We ran LDA on r2SCAN geometries on 1/3[-12-10](10-10) slip in GaP (gallium(III) phosphide) (P63mc) (interplanar spacing 2.22 Å at the slip plane) (remark: not checked against measurements) and found that its unstable stacking fault energy (relaxed only along the normal) is 1433 mJ/m². When the aqueous cleavage of the Si-C bond of SiF3-CH3 (a cluster model of a low-k organosilicate) by F⁻ (no further explicit waters, etchant at 1 mol/L, associative path) is calculated with ωB97M-V/SMD//B3LYP-D4 (remark: this method missed its lab check; rough, as its top isn't a saddle; B3LYP-D4 and ωB97M-V disagree, so the saddle may be misplaced; with so few waters the separated reactants lie too high, so the etchant seems too reactive), the gas-phase electronic part of the Gibbs energy barrier at 25 °C is 306.5 kJ/mol, the continuum solvation part of the Gibbs energy barrier at 25 °C is -42.0 kJ/mol, the zero-point part of the Gibbs energy barrier at 25 °C is -13.5 kJ/mol, the thermal enthalpy part of the Gibbs energy barrier at 25 °C is 3.4 kJ/mol and the entropic (-TΔS) part of the Gibbs energy barrier at 25 °C is -9.1 kJ/mol. When the net deposition reaction TaCl5 (g) + 9⁄2 SiH3CH3 (g) -> TaSi2 (s) + 5⁄2 SiCl2 (g) + 27⁄4 H2 (g) + 9⁄2 CH3 (g) is calculated with rev-vdW-DF2 (remark: this method missed its lab check, putting depositions too far uphill), the electronic reaction energy is 11.64 eV, the reaction free energy with each gas at 1 bar (200 °C) is 5.69 eV, the reaction free energy with each gas at 1 bar (300 °C) is 4.63 eV and the reaction free energy with each gas at 1 bar (400 °C) is 3.55 eV. When the reaction toluidine → C7H8N* + H* (by N-H scission, opening one of the surface's Si-N bonds; toluidine = p-toluidine) on amorphous Si3N4 with 4.3 NH2 and 4.3 NH per 100 Å² of surface (supercell area 1.16 nm², p_gas = 10 Pa) is calculated with transition-state theory on optB88-vdW//r2SCAN+rVV10 (remark: r2SCAN+rVV10 missed its lab check on sticking probabilities; its edge-sharing tetrahedra may be unusually reactive; one patch of a glass that a learned potential made; the slab has a lower form), the log10 of the net rate per site in s⁻¹, ignoring competing reactions (150 °C) is -9.4, the log10 of the net rate per site in s⁻¹, ignoring competing reactions (250 °C) is -8.0, the log10 of the net rate per site in s⁻¹, ignoring competing reactions (350 °C) is -7.0 and the log10 of the net rate per site in s⁻¹, ignoring competing reactions (450 °C) is -6.4. We ran LAK ΔSCF on r2SCAN geometries on an O atom (of a hydroxyl; neighbours Zn at 1.97 Å (which has 4 O), Ga at 2.07 Å (5 O), Ga at 2.11 Å (5 O); H at 0.978 Å; 0.98 Å from the defect) at an O vacancy holding two H (charge +2; as one H on metal and a hydroxyl; the missing O was bonded to 1 In and 3 Zn; nearest metals In at 2.0 Å, Zn at 2.1 Å, Zn at 2.3 Å, Zn at 2.8 Å and Zn at 3.1 Å) in a-InGaZnO (In:Ga:Zn = 3:1:1) (remark: a learned potential made the glass; without the cell's charged background, about 0.2 eV higher per unit of positive charge) and found that its core-level O 1s binding-energy shift (relative to its element's mean in the defect-free film) is 1.88 eV. We ran r2SCAN+rVV10 on rev-vdW-DF2 geometries on an ordered monolayer of the thiol C2H6S (R-SH → RS* + ½ H2, R = ethyl) on bare Ag(111) (remark: this kind of calculation missed its lab check; without the metal adatoms that real thiolates bind) and found that its packing density with the lowest energy per molecule (out of 3.97, 4.63 and 5.56) is 4.63 molecules/nm². We ran rev-vdW-DF2 on Ti(C2H4)Cl3(ads) → TiCl3(ads) + C2H4(ads) on Al3Ti(110) with Al termination (remark: this method missed its lab check) and found that its activation barrier from the adsorbed reactant is 0.59 eV. When wurtzite Al0.67Sc0.33N doped with Ge (6.25% of cation sites), charge-compensated by cation vacancies (2.08% of cation sites) (fully relaxed, single Al28Sc16Ge3N48 SQS) is calculated with r2SCAN+rVV10, the effective coordination number of Al is 4.0, the mean bond length of Al is 1.905 Å, the effective coordination number of Sc is 4.0, the mean bond length of Sc is 2.079 Å, the effective coordination number of Ge is 3.9 and the mean bond length of Ge is 1.875 Å. We ran r2SCAN+rVV10 on the planar-constrained layered hexagonal phase of GaN with 8.33% of the cations replaced by Mg and 8.33% of the anions by O (fully relaxed, single Ga44Mg4N44O4 SQS) and found that its effective coordination number of O is 3.3 and its mean bond length of O is 1.949 Å. When strontium-doped Hf0.5Zr0.5O2, monoclinic P21/c polymorph, 3.12% cation-site substitution, 1.56% of O sites vacant as compensation (fully relaxed, single Zr16Hf15SrO63 SQS) is calculated with LDA, the mean static permittivity (at fixed strain) is 18.5, the lowest principal static permittivity (at fixed strain) is 15.3, the middle principal static permittivity (at fixed strain) is 19.4 and the highest principal static permittivity (at fixed strain) is 20.8. We ran HSE06 on r2SCAN+rVV10 geometries on polar orthorhombic (Pca21) ZrO2 with Y on 6.25% of the cation sites and compensating vacancies on 1.56% of the O sites (clamped to the polar phase's (111) plane at 0% biaxial strain, in its own lowest orientation, one quasi-random Zr30Y2O63 cell) (remark: not checked against measurements) and found that its energy relative to the polar Pca21 film is 0.0 meV per formula unit. When the initial uptake of RuO4 after the inhibitor acetylacetone (enol) (100 Pa; a layer with a one-molecule gap in each cell wherever it stays) on bare Ru(0001) versus methylated amorphous SiO2 (a model of SiOCH), with 2.8 Si-CH3 and 1.4 OH per nm² (at 10 Pa precursor) is calculated with transition-state theory on optB88-vdW//r2SCAN+rVV10 (no better than guessing on published processes) (remark: r2SCAN+rVV10 missed its lab check on sticking probabilities; first steps on ideal surfaces, not a film's selectivity; one patch of a glass that a learned potential made; the slab may have a lower form; this approach missed its lab check on selectivity; uptake on Ru(0001) may be too high; uptake on SiOCH may be too low), the log10 of the uptake rate on Ru(0001) over that on SiOCH (150 °C) is 12.0, the log10 of the uptake rate on Ru(0001) over that on SiOCH (250 °C) is 10.5 and the log10 of the uptake rate on Ru(0001) over that on SiOCH (350 °C) is 9.5. When the elementary step H2O* + iPr-amd* → OH* + HiPr-amd* over Cu(111) (HiPr-amd: N,N'-diisopropylacetamidine, iPr-amd: N,N'-diisopropylacetamidinate) is calculated with rev-vdW-DF2 (remark: not checked against measurements), the reaction energy (each species adsorbed separately) is -0.18 eV. When InAs (F-43m) at a substitutional Se doping level of 2.8×10²⁰ cm⁻³ (As-site dopant fraction x = 1.56%) (neutral dopant repeated periodically, cell clamped at the dopant-free r2SCAN+rVV10 lattice, SO coupling ignored) is calculated with LAK on r2SCAN geometries (remark: not checked against measurements; the sampled k-points may miss some valleys), the Fermi level above the conduction band edge (undoped host with as many electrons in jellium) is 1.072 eV. When RhCl(CO)2 + CH3CH(CH3)OH → Rh(CH3CH(CH3)O)(CO)2 + HCl (protonolysis, gas phase) is calculated with ωB97X-D3(BJ), the reaction entropy at 298 K and 1 bar is -48.1 J/(mol K) and the zero-point contribution to the reaction enthalpy is -15.6 kJ/mol. We ran ωB97M(2)//PBE0-D3(BJ) on gaseous TiBr4 (10 Pa in N2 diluent (100 Pa)) (remark: not checked against measurements) and found that its log10 of the equilibrium fraction of formula units that are monomers (100 °C) is 0.0, its log10 of the equilibrium fraction of formula units that are monomers (200 °C) is 0.0, its log10 of the equilibrium fraction of formula units that are monomers (300 °C) is 0.0 and its log10 of the equilibrium fraction of formula units that are monomers (400 °C) is 0.0.